DFT results

Formula  Symmetry  Case  Method  Remark  Result
In5Hf3  Pmmm  -  r²SCAN  -  D(E) averaged from about 0.2 eV below to about 0.2 eV above EF 0.439 states/eV per atom
lutetium  P63/mmc  ε_[11-20] = -1.5%, uniaxial  WC  -  D(E) averaged from about 0.2 eV below to about 0.2 eV above EF 1.732 states/eV per atom; Fermi velocity averaged over the Fermi surface 2.888 10⁵ m/s
Sn4AuCo2  R-3m  under an applied pressure of 2.5 GPa  LDA  -  D(E) averaged from about 0.2 eV below to about 0.2 eV above EF 0.506 states/eV per atom
IrLa4SeS2  P2/m  ε_[001] = -1.2%, uniaxial  PBEsol  -  D(E) averaged from about 0.2 eV below to about 0.2 eV above EF 0.727 states/eV per atom; energy relative to the unstrained structure 0.942 meV per atom; uniaxial stress (tension positive) -0.942 GPa
TiNi2Al5  P2/m  -  LDA  -  D(E) averaged from about 0.2 eV below to about 0.2 eV above EF 0.597 states/eV per atom
Ta2Mn  I4/mmm  -  vdW-DF-cx  -  D(E) averaged from about 0.2 eV below to about 0.2 eV above EF 0.396 states/eV per atom; Fermi velocity averaged over the Fermi surface 6.255 10⁵ m/s; GH 104.7 GPa; E_VRH 275.6 GPa; elastic stiffness coefficient c11 430.0 GPa; elastic stiffness coefficient c12 149.3 GPa
Cd3Pb2SeTe4  I4mm  -  HSE06  -  D(E) averaged from about 0.2 eV below to about 0.2 eV above EF 0.136 states/eV per atom
PdY8  P-62m  -2.4% (0001) biaxial strain, out-of-plane dimension fixed  LDA  -  D(E) averaged from about 0.2 eV below to about 0.2 eV above EF 1.237 states/eV per atom
diplatinum silicide  I4/mmm  -  TPSS  -  D(E) averaged from about 0.2 eV below to about 0.2 eV above EF 0.251 states/eV per atom; Fermi velocity averaged over the Fermi surface 10.45 10⁵ m/s
CoRh5  P-3m1  -  PBEsol  -  D(E) averaged from about 0.2 eV below to about 0.2 eV above EF 1.281 states/eV per atom; spin polarization around the Fermi energy -6.80 %; maximum local spin moment 1.676 μB
Mn2IrRu2PtAl2  P-4m2  -  HSEsol  -  D(E) averaged from about 0.2 eV below to about 0.2 eV above EF 0.498 states/eV per atom; spin polarization around the Fermi energy 69.92 %; maximum local spin moment 3.943 μB
V2Sc  P6/mmm  -  PBEsol  -  D(E) averaged from about 0.2 eV below to about 0.2 eV above EF 1.055 states/eV per atom; Fermi velocity averaged over the Fermi surface 2.643 10⁵ m/s
FeCu2Ga  Fm-3m  at 6 GPa  LDA  -  D(E) averaged from about 0.2 eV below to about 0.2 eV above EF 1.154 states/eV per atom; Fermi velocity averaged over the Fermi surface 2.328 10⁵ m/s; spin polarization around the Fermi energy -72.32 %; maximum local spin moment 2.258 μB
NbCs2Br2I4  I4/mmm  -  vdW-DF3-opt2  -  D(E) averaged from about 0.2 eV below to about 0.2 eV above EF 1.026 states/eV per atom
InPSTe2  Imm2  under an applied pressure of 2 GPa  HSE06  -  D(E) averaged from about 0.2 eV below to about 0.2 eV above EF 0.290 states/eV per atom
Co2FeSi  Fm-3m  +1.8% shear strain between [001] and [110]  PBEsol+SOC  doubtful: the average over energy may be far from the value at the Fermi level itself, and can even change the other way  D(E) averaged from about 0.2 eV below to about 0.2 eV above EF 1.183 states/eV per atom